Q: What does DFT (PBE) give for lithium azide (LiN<sub>3</sub>)?
A: The net spin moment is 0.0 μB/atom.

Task: estimate the DFT (PBE) result for NiSe (R3m).
Answer: bulk modulus B<sub>0</sub> 102 GPa